With r2SCAN on r2SCAN+rVV10 geometries, we obtain for intact adsorbed BuSH on bare NiSi(010), in the setting Pnma, whose b is the shortest axis (coverage 0.89 per nm²) (remark: the thin slab distorts; the surface is metastable, as it has a lower form; at best metastable, as a reacted form is lower) a Φ_(surface+adsorbate) of 3.93 eV. Calculations on intact adsorbed GeCl4 on bare TiN(100) surface (coverage 0.86 per nm²) with r2SCAN on r2SCAN+rVV10 geometries (remark: partly dissociated, with a bond stretched by over 18%) yield a Φ_(surface+adsorbate) of 3.98 eV.